Computed values

With r2SCAN+D4, we obtain for orthorhombic Se2Cl2 (Pcca) a ρ of 3.26 g cm⁻³ and an energy relative to the most stable decomposition products of 48 meV per atom.

With isotropic Eliashberg theory in r2SCAN, we obtain for hexagonal LuRh3B2 (P6/mmm) an isotropic Eliashberg Tc (r2SCAN) of 5.7 K.

With DFT-r2SCAN, we obtain for Ra2GaPN4 (I-4) a ρ of 8.06 g cm⁻³, an energy relative to the most stable decomposition products of 66 meV per atom and a cohesive energy (E_coh) of 4.31 eV/atom.

With HSE06, on the structure from PBEsol, we obtain for orthorhombic PON (Ima2) a high-frequency dielectric constant (HSE06) of 2.88.

Calculations on In2TeSe2 (R3m) with r2SCAN+rVV10 yield a formation energy per atom of -0.56 eV/atom.

Calculations on rhombohedral NaTlO (R3m) with DFT-r2SCAN yield an optical dielectric constant of 5.91.

With r2SCAN+rVV10, we obtain for alpha-MgH2 (P42/mnm) a pressure coefficient of the mean refractive index of 1.88 10⁻³ per GPa, a maximum stress-optic coefficient of 4.06 per TPa, a maximum M2 (longitudinal acoustic mode) of 0.44 10⁻¹⁵ s³/kg and a largest Brillouin scattering figure of merit n⁷p²/ρv of 65.0 10⁻⁹ m² s/kg.

Calculations on orthorhombic Li6TiSi2O9 (Cmc21) with r2SCAN, static, by perturbation theory yield a zero-frequency second-order non-linear optical coefficient d of the powder of 1.09 pm/V and a static-limit second-order nonlinear coefficient d for identical polarisations at the optimum orientation of 2.67 pm/V.